am-InGaZnO4, Ga atom (bonded to 4 O; 2.15 Å from the defect) at an O vacancy (charge +2; the missing O was bonded to 1 Ga and 2 Zn; nearest metals Zn at 1.9 Å, Ga at 2.1 Å, Zn at 2.6 Å, Zn at 2.8 Å and Zn at 3.3 Å) by LAK on r²SCAN geometries (remark: such values missed their lab check; a learned potential made the glass) -> gallium-71 quadrupolar coupling C_Q 35.4 MHz
amorphous 1:3:2 indium-gallium-zinc oxide, Ga atom (bonded to 5 O; 2.60 Å from the defect) at interstitial H (charge +1; as a hydroxyl; nearest metals Ga at 2.5 Å, Ga at 2.6 Å, In at 2.9 Å, In at 3.3 Å and Zn at 3.5 Å) by HSE06 on r²SCAN geometries (remark: such values missed their lab check; a learned potential made the glass) -> gallium-71 quadrupolar coupling C_Q 17.0 MHz
a-Ga-Zn-O (cation ratio Ga:Zn = 1:1), Ga atom (bonded to 4 O; 2.54 Å from the defect) at interstitial H (charge +1; as a hydroxyl; nearest metals Ga at 2.4 Å, Ga at 2.5 Å, Ga at 2.5 Å, Zn at 2.6 Å and Zn at 2.7 Å) by HSE06 on r²SCAN geometries (remark: such values missed their lab check; a learned potential made the glass) -> gallium-71 quadrupolar coupling C_Q 13.6 MHz
am-Ga2O3, Ga atom (bonded to 5 O; 3.90 Å from the defect) at an O vacancy (charge 0; the missing O was bonded to 3 Ga; nearest metals Ga at 1.3 Å, Ga at 1.7 Å, Ga at 2.4 Å, Ga at 3.3 Å and Ga at 3.7 Å) by r²SCAN (remark: such values missed their lab check; a learned potential made the glass) -> gallium-71 quadrupolar coupling C_Q -19.9 MHz, quadrupole asymmetry parameter η 0.58
amorphous 4:2:3 indium-gallium-zinc oxide, Ga atom (bonded to 4 O; 3.12 Å from the defect) at an O vacancy (charge 0; the missing O was bonded to 1 In, 1 Ga and 1 Zn; nearest metals In at 1.4 Å, Zn at 1.9 Å, Zn at 2.7 Å, Ga at 3.1 Å and In at 3.4 Å) by HSE06 on r²SCAN geometries (remark: such values missed their lab check; a learned potential made the glass; the sign means little, as η is near 1) -> gallium-71 quadrupolar coupling C_Q -19.7 MHz
amorphous 2:1:2 indium-gallium-zinc oxide, Ga atom (bonded to 4 O; 3.82 Å from the defect) at interstitial H (charge -1; as a hydroxyl; nearest metals Zn at 2.6 Å, In at 2.7 Å, In at 2.7 Å, Zn at 2.9 Å and In at 2.9 Å) by r²SCAN (remark: such values missed their lab check; a learned potential made the glass; it may ionize in a larger cell; metals trap two of the electrons, and in HSE06 such forms are almost never as stable as charge +1) -> gallium-71 quadrupolar coupling C_Q -16.4 MHz, quadrupole asymmetry parameter η 0.78
amorphous In-Ga-Zn oxide (In:Ga:Zn = 1:4:1), Ga atom (bonded to 4 O; 2.87 Å from the defect) at interstitial H (charge -1; as H on metal; nearest metals Ga at 1.6 Å, Ga at 2.5 Å, In at 2.7 Å, Ga at 2.9 Å and Ga at 3.4 Å) by r²SCAN (remark: such values missed their lab check; a learned potential made the glass; usually not the lowest form at this charge) -> gallium-71 quadrupolar coupling C_Q -14.8 MHz, quadrupole asymmetry parameter η 0.82
a-Ga-Zn-O (cation ratio Ga:Zn = 5:1), Ga atom (bonded to 5 O at 1.86 to 2.08 Å), no defects, quench #2 by HSE06 on r²SCAN geometries (remark: such values missed their lab check; a learned potential made the glass) -> gallium-71 quadrupolar coupling C_Q -17.8 MHz